Simulation summary

| compound | symmetry | case | theory | calculated Eg^dir [eV] |
|---|---|---|---|---|
| ZnInAsTe | R3m, rhombohedral | lattice parameters set to ZnInAsSe values | N12-SX | 1.386 |
| SrO2 | Immm, orthorhombic | at a pressure of 2.5 GPa | WC | 2.333 |
| Ba2SrS3 | P-3m1, trigonal | - | WC | 2.422 |
| InGa3P3As | P3m1, trigonal | - | HISS | 1.850 |
| In5AlSb5As | P3m1, trigonal | - | r2SCANh | 0.243 |
| K3Au3H4F2 | Cm, monoclinic | - | HISS | 3.983 |
| Rb2CdF4 | I4/mmm | -0.8% biaxial strain in the (001) plane | HSEsol | 6.924 |
| CdIn2SnO6 | R3, rhombohedral | +1.5% axial strain in the [1-100] direction | GGA-PBEsol | 0.952 |